Compound	Space group	Case	Theory	Lowest optical phonon at the zone centre (negative if imaginary) [cm⁻¹]
In2Ga3AlSb6	P3m1	-	PET-MAD-S 1.6 (machine-learned potential)	24.94
MoSnSi	P3212	-1% biaxial strain in the (0001) plane	MACE-MPA-0 (machine-learned potential)	75.64